{"compound": "amorphous InGaZnO4 of low density (5.24 g/cm³)", "system": "Zn atom (bonded to 4 O; 3.36 Å from the defect) at interstitial H (charge -1; as H on metal; nearest metals In at 1.9 Å, In at 2.1 Å, Ga at 3.1 Å, Ga at 3.1 Å and Zn at 3.4 Å)", "method": "HSE06 on r2SCAN geometries", "remark": "such values missed their lab check; a learned potential made the glass; usually not the lowest form at this charge", "C_Q(⁶⁷Zn) [MHz]": 25.9}